DFT results

* B2H6 adsorbed on 4H-SiC(0001), with one OH on each top Si atom, coverage 1.02 per nm², intact: r2SCAN+rVV10 (remark: an idealized termination) shortest nonbonded distance from adsorbate H to surface O 2.43 Å, largest change in B-H bond length on adsorption 0.006 Å
* SiMe2(NMe2)2 adsorbed on bare α-MoO3(010), not dissociated, surface concentration 0.77E14 cm-2: r2SCAN+rVV10 (remark: the gap nearly closes, so it's sensitive to the cell and method; at best metastable, as a reacted form is lower in r2SCAN+rVV10) shortest nonbonded distance from adsorbate H to surface O 2.40 Å, largest change in Si-N bond length on adsorption 0.023 Å, largest change in Si-C bond length on adsorption -0.020 Å